Within HSE06, O_i in indium phosphide is found to have a distance from the O atom to its nearest neighbour, P (charge 0) of 1.59 Å.
O_i in In4AsP3 (P-43m, #215) (atomically ordered alloy) was studied in HSE06, where its distance from the O atom to its nearest neighbour, P (charge 0) equals 1.58 Å.